- orthorhombic magnesium selenate (Cmcm): r2SCAN+rVV10 theoretical density 3.90 g/cc, energy above the lowest-energy combination of other phases -80 meV atom⁻¹, E$_{coh}$ 4.27 eV/atom
- Th3In2C (P4132): DFT (r2SCAN) theoretical density 10.44 g/cc, energy above the lowest-energy combination of other phases 73 meV atom⁻¹, E$_{coh}$ 5.40 eV/atom, DOS at E$_{F}$ 1.00 per eV per atom
- monoclinic Ca$_{2}$La$_{3}$N$_{4}$ (C2/m): DFT (LDA) theoretical density 5.42 g/cc, energy above the lowest-energy combination of other phases 26 meV atom⁻¹, DOS at E$_{F}$ 0.35 per eV per atom
- orthorhombic TiTa$_{2}$C$_{3}$ (Immm): DFT (r2SCAN) theoretical density 11.42 g/cc, energy above the lowest-energy combination of other phases -3 meV atom⁻¹, E$_{coh}$ 8.09 eV/atom, DOS at E$_{F}$ 0.29 per eV per atom